Calculations on N at the C position (next to 6 Nb) in TiNbCAs (P-3m1, trigonal) (1-in-8 replacement) with DFT-HSE06 yield a substitution energy of -0.35 eV.

Calculations on the (001) trinickel aluminide surface (Pmmn, orthorhombic) (8.6 Å thick film) with DFT (LDA) yield a work function of 4.95 eV.